r2SCAN+rVV10 run on Mo(110)-(2×1) with 0.5 ML of O in threefold hollow sites, Cl atom (in Cl4Ta; bonded to Ta; one of 2 alike) of reacted TaCl5 (split into Cl4Ta (on Mo and O) and Cl (on Mo)), 0.89 nm⁻² coverage (remark: other products may be lower) finished: chlorine–tantalum bond length = 2.31 Å, vertical offset Δz from the highest non-H atom of the pre-adsorption surface = 3.7 Å